First-principles data

rMS-RPBEl run on Pd2In3 in P-3m1 finished: volume = 20.1 A^3/atom